First-principles data

Pt3Ag2 in I4/mmm, (101) surface, 8.3 Å film by DFT (PBEsol) => density of states within about 0.2 eV of the Fermi level 0.922 states/eV per atom
Hf2MoPtSi2 in No. 31 by DFT (PBEsol) => density of states within about 0.4 eV of the Fermi level 0.558 states/eV per atom